First-principles data

[RPBE] Re diffusion along the Σ11 [1-10] symmetric tilt boundary with a (113) boundary plane in fcc Ir (remark: the same calculation in r2SCAN missed its lab check): energy difference between substitutional Re and the most stable state of Re there = 0.00 eV, ΔE(Re_Ir–V_Ir) vs. the lowest-energy Re configuration there = 1.37 eV